Calculated properties

Crystal & System & Functional & Remark & κ$_{lat}$ at 300 K with the defects modeled as pure mass disorder [W/(m K)] \\
\hline
4H-silicon carbide & substitutional Rh impurity at the C site (Rh$_{C}$), 4H, C(k) site, q = +1, defect concentration 1×10²⁰ cm⁻³, free-carrier scattering neglected, directionally averaged & r2SCAN + T-matrix and Boltzmann transport & this method missed its lab check on dopants that give free carriers & 167 \\